Calculated properties

Zn adsorbed on free-standing single-layer 2H-MoS$_2$ was studied in HSE06 (remark: not checked against measurements), where its binding energy of the free neutral atom to the sheet (positive if bound) equals 0.03 eV.

the Sb adatom defect in free-standing monolayer GaSe was studied in HSE06 (remark: not checked against measurements), where its binding energy of the free neutral atom to the sheet (positive if bound) equals 0.03 eV.